Calculated properties

Hf3TaC4 (space group Cmmm)
functional: r2SCAN meta-GGA
plasma frequency: 5.53 eV
rms Fermi velocity: 8.93 ×10⁵ m/s
resistivity times mean free path: 14.6 ×10⁻¹⁶ Ω m²
lowest plasma frequency: 5.46 eV
highest plasma frequency: 5.58 eV
resistivity times mean free path along best axis: 14.4 ×10⁻¹⁶ Ω m²

TaMnPt2 (space group P4/mmm)
functional: r2SCAN meta-GGA
plasma frequency: 4.24 eV
rms Fermi velocity: 6.23 ×10⁵ m/s
resistivity times mean free path: 19.0 ×10⁻¹⁶ Ω m²
lowest plasma frequency: 4.02 eV
highest plasma frequency: 4.66 eV
resistivity times mean free path along best axis: 17.8 ×10⁻¹⁶ Ω m²

Ba2RhPd3Bi4 (space group P-4m2)
functional: r2SCAN+rVV10
plasma frequency: 4.06 eV
rms Fermi velocity: 5.28 ×10⁵ m/s
resistivity times mean free path: 17.1 ×10⁻¹⁶ Ω m²
lowest plasma frequency: 1.39 eV
highest plasma frequency: 4.87 eV
resistivity times mean free path along best axis: 12.1 ×10⁻¹⁶ Ω m²

HfTaMn (space group I4mm)
functional: r2SCAN meta-GGA
plasma frequency: 4.74 eV
rms Fermi velocity: 4.06 ×10⁵ m/s
resistivity times mean free path: 9.73 ×10⁻¹⁶ Ω m²
lowest plasma frequency: 3.64 eV
highest plasma frequency: 5.20 eV
resistivity times mean free path along best axis: 7.88 ×10⁻¹⁶ Ω m²

Ag2Au4Ga (space group Cmmm)
functional: r2SCAN meta-GGA
plasma frequency: 5.92 eV
rms Fermi velocity: 9.47 ×10⁵ m/s
resistivity times mean free path: 14.1 ×10⁻¹⁶ Ω m²
lowest plasma frequency: 4.84 eV
highest plasma frequency: 6.84 eV
resistivity times mean free path along best axis: 10.7 ×10⁻¹⁶ Ω m²

ZrIrZn11 (space group C2/m)
functional: r2SCAN meta-GGA
plasma frequency: 4.03 eV
rms Fermi velocity: 5.54 ×10⁵ m/s
resistivity times mean free path: 17.9 ×10⁻¹⁶ Ω m²
lowest plasma frequency: 3.72 eV
highest plasma frequency: 4.21 eV
resistivity times mean free path along best axis: 16.1 ×10⁻¹⁶ Ω m²

NbPd4Al5 (space group P4/mmm)
functional: r2SCAN meta-GGA
plasma frequency: 5.18 eV
rms Fermi velocity: 6.87 ×10⁵ m/s
resistivity times mean free path: 13.4 ×10⁻¹⁶ Ω m²
lowest plasma frequency: 4.63 eV
highest plasma frequency: 5.44 eV
resistivity times mean free path along best axis: 12.1 ×10⁻¹⁶ Ω m²

YFeAl5 (space group P4/mmm)
functional: r2SCAN meta-GGA
plasma frequency: 2.66 eV
rms Fermi velocity: 4.07 ×10⁵ m/s
resistivity times mean free path: 30.0 ×10⁻¹⁶ Ω m²
lowest plasma frequency: 2.62 eV
highest plasma frequency: 2.75 eV
resistivity times mean free path along best axis: 27.5 ×10⁻¹⁶ Ω m²

Li4Tl3Pb (space group I4/mmm)
functional: r2SCAN meta-GGA
plasma frequency: 7.23 eV
rms Fermi velocity: 10.9 ×10⁵ m/s
resistivity times mean free path: 11.0 ×10⁻¹⁶ Ω m²
lowest plasma frequency: 6.66 eV
highest plasma frequency: 8.25 eV
resistivity times mean free path along best axis: 9.25 ×10⁻¹⁶ Ω m²

V2MoPt8 (space group C2/m)
functional: r2SCAN meta-GGA
plasma frequency: 2.39 eV
rms Fermi velocity: 2.17 ×10⁵ m/s
resistivity times mean free path: 20.9 ×10⁻¹⁶ Ω m²
lowest plasma frequency: 1.70 eV
highest plasma frequency: 2.97 eV
resistivity times mean free path along best axis: 13.5 ×10⁻¹⁶ Ω m²

Sr2GaSn2 (space group C2/m)
functional: r2SCAN meta-GGA
plasma frequency: 1.58 eV
rms Fermi velocity: 3.58 ×10⁵ m/s
resistivity times mean free path: 77.4 ×10⁻¹⁶ Ω m²
lowest plasma frequency: 1.25 eV
highest plasma frequency: 1.92 eV
resistivity times mean free path along best axis: 55.7 ×10⁻¹⁶ Ω m²

SrPdCu4 (space group F-43m)
functional: r2SCAN meta-GGA
plasma frequency: 4.48 eV
rms Fermi velocity: 7.09 ×10⁵ m/s
resistivity times mean free path: 17.5 ×10⁻¹⁶ Ω m²